DFT results

HSE06 gives rhombohedral Lu$_{17}$Al$_{15}$O$_{48}$ (space group R$\bar{3}$) a heat of formation of -3.42 eV/atom.

r2SCAN predicts that tetragonal NbRhIr$_{2}$ (space group P4/mmm) has a magnetic moment per atom of 0.00 Bohr magnetons per atom.

r2SCAN+rVV10 predicts that hexagonal KMgI$_{3}$ (space group P6$_{3}$/m) has a ρ$_{calc}$ of 3.85 g cm⁻³, a decomposition energy (negative if stable) of 43 meV/atom and a cohesive energy of 2.79 eV/atom.

r2SCAN predicts that trigonal Mn$_{3}$Ni$_{3}$SbAs$_{2}$ (space group P3m1) has a highest magnetic moment on any atom of 3.82 μ_B, a saturation magnetisation μ_0M_s of 1.01 T, an abs((N_↑ − N_↓)/(N_↑ + N_↓)) at E$_{F}$ of 68 % and an energy of the lowest non-ferromagnetic order relative to the ferromagnetic state of 109 meV per magnetic atom.

r2SCAN+U+rVV10 predicts that orthorhombic TlFeCl$_{3}$F (space group Amm2) has a highest magnetic moment on any atom of 3.87 μ_B, a saturation magnetisation μ_0M_s of 0.00 T and an energy of the lowest non-ferromagnetic order relative to the ferromagnetic state of -146.3 meV per magnetic atom.

HSE06 gives KNaHg2Cl6 (space group Pmn21) a calculated band gap of 3.84 eV.

r2SCAN predicts that tetragonal Li$_{2}$CuAlP$_{2}$ (space group P$\bar{4}$m2) has a heat of formation of -0.63 eV/atom.

r2SCAN predicts that tetragonal MnCo$_{4}$P (space group P4/nmm) has a magnetic moment per atom of 1.63 Bohr magnetons per atom.

r2SCAN predicts that tetragonal Rb$_{3}$N$_{2}$Br$_{9}$ (space group P4/mmm) has a calculated band gap of 1.75 eV.

r2SCAN+rVV10 predicts that NaCrGe2O6 (space group C2/c) has a heat of formation of -2.08 eV/atom.

HSE06 gives orthorhombic Mn$_{2}$SnS$_{4}$ (space group Cmmm) a calculated band gap of 1.35 eV.

r2SCAN gives monoclinic NaGdHg$_{2}$O$_{4}$ (space group C2/c) a magnetic moment per atom of 0.00 Bohr magnetons per atom.

PBE gives tetragonal Ba$_{3}$Mn$_{2}$Sb$_{2}$F$_{4}$ (space group I4/mmm) a highest magnetic moment on any atom of 3.77 μ_B, a saturation magnetisation μ_0M_s of 0.00 T and an energy of the lowest non-ferromagnetic order relative to the ferromagnetic state of -380.8 meV per magnetic atom.

r2SCAN+rVV10 gives Sr3Zn2O4I2 (space group I4/mmm) a shear modulus of elasticity of 29 GPa and an E of 72 GPa.

r2SCAN gives rhombohedral Re$_{2}$Rh$_{2}$Ir (space group R3m) a heat of formation of -0.14 eV/atom.

r2SCAN predicts that tetragonal Ba$_{2}$Sr$_{2}$Mn$_{2}$Fe$_{2}$O$_{9}$ (space group P4/mmm) has a ρ$_{calc}$ of 5.78 g cm⁻³, a decomposition energy (negative if stable) of 70 meV/atom and a cohesive energy of 5.27 eV/atom.